Computed values

a mean-field microkinetic model on rev-vdW-DF2 (worse than guessing on published processes) run on molybdenum thermal ALD on the Mo(110) surface by alternating Mo(CO)6 and (CH3)3CNH2 pulses, doses: 10 Pa for 2 s then 100 Pa for 10 s, with 5 s purges (remark: this model missed its lab check; the model has no sink for the precursor's carbon, so any that stays limits growth; saturation is unsure, as dense layers rebuild the surface; unlimited, CVD-like growth from an endless supply of gas, with solid C favoured; the precursor alone deposits more if its residues can form a compound; not yet steady) finished: net GPC (Mo, 300 °C) = 8900 atoms/nm²
a mean-field microkinetic model on RPBE//rev-vdW-DF2 (worse than guessing on published processes) run on thermal ALD of Mo5Si3 on Si-terminated Mo5Si3(110) from Mo((CH3)3CN)2(N(CH3)2)2, then SiH4, then H2, doses: 10 Pa for 2 s then 100 Pa for 10 s then 100 Pa for 10 s, with 5 s purges (remark: this model missed its lab check; growth from the precursor alone may be false; the model has no sink for the precursor's carbon, so any that stays limits growth; saturation is unsure, as dense layers rebuild the surface; no growth of Mo5Si3; that may be false, as this functional puts deposition too far uphill) finished: net GPC (Mo, 100 °C) = 0.00 atoms/nm², net GPC (Si, 100 °C) = 0.00 atoms/nm², net GPC (Mo, 200 °C) = 0.00 atoms/nm², net GPC (Si, 200 °C) = 0.00 atoms/nm², net GPC (Mo, 300 °C) = 0.00 atoms/nm², net GPC (Si, 300 °C) = 0.00 atoms/nm²
a mean-field microkinetic model on rev-vdW-DF2 (worse than guessing on published processes) run on thermal ALD of MoSi2 on Mo/Si-terminated tetragonal MoSi2(110) from MoH2Cp2, then Si3H8, doses: 10 Pa for 2 s then 100 Pa for 10 s, with 5 s purges (remark: this model missed its lab check; the precursor already loosens a ligand as it lands; the model has no sink for the precursor's carbon, so any that stays limits growth; no growth of MoSi2, with solid SiC favoured; that may be false, as this functional puts deposition too far uphill) finished: net GPC (Mo, 100 °C) = 0.00 atoms/nm², net GPC (Si, 100 °C) = 0.00 atoms/nm²